manganese niobium oxide (MnNb3O8) in No. 8 was studied in r2SCAN+U, where its elastic stiffness constant C11 equals 252 GPa, its elastic stiffness constant C12 equals 136 GPa, its elastic stiffness constant C13 equals 110 GPa, its elastic stiffness constant C22 equals 304 GPa, its elastic stiffness constant C23 equals 81.3 GPa and its elastic stiffness constant C33 equals 277 GPa.
barium gold zinc silicide (Ba2Au4ZnSi3) in No. 115 was studied in r²SCAN, where its elastic stiffness constant C11 equals 134 GPa, its elastic stiffness constant C12 equals 42.9 GPa, its elastic stiffness constant C13 equals 65.7 GPa, its elastic stiffness constant C33 equals 113 GPa, its elastic stiffness constant C44 equals 45.7 GPa and its elastic stiffness constant C66 equals 23.4 GPa.
Within r2SCAN+rVV10, Au2 P2 Se6 in No. 12 is found to have an elastic stiffness constant C44 of 11.4 GPa, an elastic stiffness constant C55 of 3.1 GPa, an elastic stiffness constant C66 of 10.8 GPa, an elastic stiffness constant C15 of 1.1 GPa, an elastic stiffness constant C25 of -2.8 GPa and an elastic stiffness constant C35 of -0.5 GPa.
Within r²SCAN, pyrite-type MnSe2 is found to have an elastic stiffness constant C11 of 100 GPa, an elastic stiffness constant C12 of 34.4 GPa and an elastic stiffness constant C44 of 32.1 GPa.